{"formula": "H diffusion along the coincidence interface of Cu(111) with Ta-terminated WC-type TaN(0001)", "case": "near-coincidence 4:3 cell, rotated through 30°, TaN layer under -0.6% and -0.6% in-plane strain", "xc": "RPBE", "remark": "the same calculation in r2SCAN missed its lab check; an idealized interface", "total activation energy for diffusion along [-101] [eV]": 0.43, "total activation energy for diffusion along [1-21] [eV]": 0.43, "activation energy difference relative to bulk diffusion, along the easiest direction [eV]": 0.12, "activation energy in the easiest direction minus the bulk value, plus the segregation energy [eV]": -0.54}
{"formula": "O diffusion along the Cu(111)/Ru(0001) coincidence interface", "case": "domain matching at 13:12 surface unit cells, 16.1° twist, Ru carrying strains of -2.7% and -2.7%", "xc": "PBEsol", "remark": "the same calculation in r2SCAN missed its lab check; an idealized interface; metastable, as the host can rebuild around the defect", "total activation energy for diffusion along [-101] [eV]": 1.05, "total activation energy for diffusion along [1-21] [eV]": 1.05, "activation energy difference relative to bulk diffusion, along the easiest direction [eV]": 0.48, "activation energy in the easiest direction minus the bulk value, plus the segregation energy [eV]": -0.43}
{"formula": "interphase-boundary diffusion of Ag along coincidence-matched Cu(111)/β-Si3N4(0001)", "case": "near-coincidence 9:1 cell, rotated through 0°, Si3N4 layer under -0.3% and -0.3% in-plane strain", "xc": "r2SCAN", "remark": "this method missed its lab check; an idealized interface", "total activation energy for diffusion along [-101] [eV]": 1.63, "total activation energy for diffusion along [1-21] [eV]": 1.63}
{"formula": "C diffusion along the Σ7 (21-30)[0001] symmetric tilt grain boundary in hcp Ru", "xc": "r2SCAN", "remark": "this method missed its lab check", "total activation energy for diffusion along [0001] [eV]": 0.72, "total activation energy for diffusion along [4-510] [eV]": 1.79, "activation energy difference relative to bulk diffusion, along the easiest direction [eV]": -0.74, "activation energy in the easiest direction minus the bulk value, plus the segregation energy [eV]": -2.03}
{"formula": "diffusion of Mg along the Σ9 (221)[1-10] symmetric tilt grain boundary of fcc Al", "xc": "r2SCAN", "remark": "this method missed its lab check", "total activation energy for diffusion along [11-4] [eV]": 1.05}
{"formula": "diffusion of hydrogen along the Σ3 (111)[1-10] symmetrical tilt grain boundary in face-centered cubic iridium", "xc": "PBEsol", "remark": "the same calculation in r2SCAN missed its lab check", "total activation energy for diffusion along [1-10] [eV]": 0.40, "total activation energy for diffusion along [11-2] [eV]": 0.40, "activation energy difference relative to bulk diffusion, along the easiest direction [eV]": -0.03, "activation energy in the easiest direction minus the bulk value, plus the segregation energy [eV]": -0.03}
{"formula": "O diffusion along the Σ11 (113)[1-10] symmetric tilt grain boundary in bcc Mo", "xc": "RPBE", "remark": "the same calculation in r2SCAN missed its lab check", "total activation energy for diffusion along [1-10] [eV]": 0.57, "total activation energy for diffusion along [33-2] [eV]": 2.57}
{"formula": "Au diffusion along the Si-terminated 3C-SiC(111)/Cu(111) coincidence interface", "case": "near-coincidence 13:9 cell, rotated through 13.9°, SiC layer under -1.4% and -1.4% in-plane strain", "xc": "PBEsol", "remark": "the same calculation in r2SCAN missed its lab check; an idealized interface", "total activation energy for diffusion along [-101] [eV]": 1.94, "total activation energy for diffusion along [1-21] [eV]": 1.94, "activation energy difference relative to bulk diffusion, along the easiest direction [eV]": 0.01, "activation energy in the easiest direction minus the bulk value, plus the segregation energy [eV]": -0.32}
{"formula": "Si self-diffusion along the Σ9 (114)[1-10] symmetric tilt grain boundary in diamond-cubic Si", "case": "charge 0", "xc": "PBEsol", "remark": "not checked against measurements", "total activation energy for diffusion along [1-10] [eV]": 2.12}
{"formula": "H diffusion along the Σ5 (210)[001] symmetric tilt grain boundary in bcc Nb", "xc": "PBEsol", "remark": "the same calculation in r2SCAN missed its lab check", "total activation energy for diffusion along [001] [eV]": 0.20, "total activation energy for diffusion along [1-20] [eV]": 0.35, "activation energy difference relative to bulk diffusion, along the easiest direction [eV]": 0.05, "activation energy in the easiest direction minus the bulk value, plus the segregation energy [eV]": -0.04}
{"formula": "B diffusion along the coherent interface of Rh(111) with Ru(0001)", "case": "domain matching at 1:1 surface unit cells, 0° twist, Ru carrying strains of -0.6% and -0.6%", "xc": "r2SCAN", "remark": "this method missed its lab check; an idealized interface", "total activation energy for diffusion along [-101] [eV]": 2.08, "total activation energy for diffusion along [1-21] [eV]": 2.08, "activation energy difference relative to bulk diffusion, along the easiest direction [eV]": -0.09, "activation energy in the easiest direction minus the bulk value, plus the segregation energy [eV]": -0.16}
{"formula": "Pt diffusion along the Σ5 (310)[001] symmetric tilt grain boundary in fcc Rh", "xc": "r2SCAN", "remark": "this method missed its lab check; may depend on the cell's width", "total activation energy for diffusion along [001] [eV]": 1.62, "activation energy difference relative to bulk diffusion, along the easiest direction [eV]": -1.99, "activation energy in the easiest direction minus the bulk value, plus the segregation energy [eV]": -2.18}
{"formula": "H diffusion along the Σ5 (210)[001] symmetric tilt grain boundary in fcc Au", "xc": "RPBE", "remark": "the same calculation in r2SCAN missed its lab check", "total activation energy for diffusion along [001] [eV]": 0.19, "total activation energy for diffusion along [1-20] [eV]": 0.20, "activation energy difference relative to bulk diffusion, along the easiest direction [eV]": 0.05, "activation energy in the easiest direction minus the bulk value, plus the segregation energy [eV]": -0.29}
{"formula": "diffusion of titanium along the Σ3 (112)[1-10] symmetrical tilt grain boundary in face-centered cubic copper", "xc": "RPBE", "remark": "the same calculation in r2SCAN missed its lab check", "total activation energy for diffusion along [1-10] [eV]": 1.13, "total activation energy for diffusion along [11-1] [eV]": 1.51, "activation energy difference relative to bulk diffusion, along the easiest direction [eV]": -0.48, "activation energy in the easiest direction minus the bulk value, plus the segregation energy [eV]": -0.64}
{"formula": "W self-diffusion along the coincidence interface of W(110) with Al-terminated α-Al2O3(0001)", "case": "matched at 11:4 surface cells, rotated by 7.1°, Al2O3 strained by 3% and -3.4%", "xc": "r2SCAN", "remark": "this method missed its lab check; an idealized interface; metastable, as the host can rebuild around the defect; the cell's two interfaces act on each other across the thin layer", "total activation energy for diffusion along [-111] [eV]": 2.71, "total activation energy for diffusion along [1-12] [eV]": 2.71, "activation energy difference relative to bulk diffusion, along the easiest direction [eV]": -2.77}
{"formula": "Cl diffusion along the coincidence interface of W(001) with TiN(001)", "case": "near-coincidence 8:9 cell, rotated through 45°, TiN layer under -0.2% and -0.2% in-plane strain", "xc": "r2SCAN", "remark": "this method missed its lab check; an idealized interface", "total activation energy for diffusion along [010] [eV]": 2.89}